Calculations on tetragonal TiNbAl₂ [P4/mmm] with PBEsol yield a DOS near EF (about ±0.2 eV) of 0.640 states/eV per atom, a mean Fermi velocity ⟨vF⟩ of 4.382 10⁵ m/s, a Voigt–Reuss–Hill shear modulus of 60.69 GPa, an E_VRH of 158.8 GPa, an elastic tensor component C11 of 167.3 GPa and an elastic tensor component C12 of 139.1 GPa.
With PET-OMAD-S (machine-learned potential), we obtain for rhombohedral MgCdZnS₃ [R3m] a softest optical mode frequency at q = 0 (negative if unstable) of 44.17 cm^-1, a lattice thermal conductivity at 300 K, averaged over x, y and z of 8.319 W/m-K, a lattice contribution to the thermal conductivity normal to the c axis at 300 K of 9.551 W/m-K, a κph ∥ c at 300 K of 5.854 W/m-K and an average κL at 300 K (isotopically pure) of 8.614 W/m-K.